Formula; Case; Method; Remark; Transition level above valence band of orthorhombic Hf0.5Zr0.5O2 (+2/+1) [eV]; Transition level above valence band of orthorhombic Hf0.5Zr0.5O2 (+1/0) [eV]
V_O + 2H defect close to the orthorhombic Hf0.5Zr0.5O2(100)/amorphous SiO2 interface; 0.6 Å from interface 1 on the amorphous SiO2 side; hybrid DFT (HSE06); "one site in one model; a metastable level; this method missed its lab check"; 4.78; 3.11